DFT results

When rhombohedral W2TiC3 (R-3m) is calculated with r2SCAN meta-GGA, the formation energy per atom is -0.4 eV/atom.